- CsNiC2N2Cl (I4/mmm): PBEsol+DMFT largest paramagnetic-state d-shell local moment at long times 1.791 μB, largest instantaneous d-shell moment m_inst 1.863 μB
- In₄GaAs₃Sb₂ (R3m, No. 160): MACE-MPA-0 (machine-learned potential) K_0 46 GPa
- Ag₅Te₂Se (C2/c, No. 15), (010) facet, 13.4 Å slab: HSE06 hybrid DFT (remark: doubtful: it includes the strain energy of another functional's geometry) surface formation energy 0.20 J/m^2
- Ag₃Al₅ (P2/m, No. 10), neutral Ag vacancy (next to 6 Ag and 6 Al), supercell size: 32 atoms: HSE06 hybrid DFT N(E) within ~0.4 eV of E_F 0.263 states/eV per atom